Calculated properties

## Al3Fe3Si in #166
r²SCAN results
volume: 12.4 Å³ per atom